Computed values

## beta-Ga2O3 (C2/m), Be on Ga's site, charge 0, spin 1/2, on the Ga site with 4 O at a mean 1.84 Å, about Cs symmetry
HSE06 results
net spin magnetization summed over all Be sites: -0.01 electrons
net spin magnetization summed over all Ga sites: -0.02 electrons
net spin magnetization summed over all O sites: 1.02 electrons